According to r²SCAN, amorphous Zn64In30Ga6 oxide (remark: a learned potential made the glass) has a static dielectric constant of 13.2. At the r²SCAN level, amorphous Zr-W-O (cation ratio Zr:W = 65:35) (remark: a learned potential made the glass) shows a static dielectric constant of 16.2. According to r2SCAN with HSE06's shift, amorphous Ti81Si19 oxide (remark: a learned potential made the glass) has a theoretical Tauc gap of 4.19 eV and a refractive index at 633 nm of 2.214. At the r²SCAN level, amorphous Al24.3Si16.2O41.1N18.5 (remark: a learned potential made the glass) shows a static dielectric constant of 8.16. According to r2SCAN with HSE06's shift, amorphous Ta-W-Ba-Ti-O (cation ratio Ta:W:Ba:Ti = 33:31:19:17) (remark: a learned potential made the glass) has a theoretical Tauc gap of 4.32 eV and a refractive index at 633 nm of 1.939. At the HSE06 level, amorphous Si-Ta-Y-O (cation ratio Si:Ta:Y = 35:33:32) (remark: a learned potential made the glass) shows a theoretical gap with tail states of 5.19 eV. At the r²SCAN level, amorphous Si0.944B0.056:H (10 at.% H, 2.246 g/cc) (remark: a learned potential made the glass) shows a static dielectric constant of 14.7. At the HSE06 level, amorphous Al20.9Si17.1O55.2N6.8 (remark: a learned potential made the glass) shows a theoretical gap with tail states of 4.98 eV.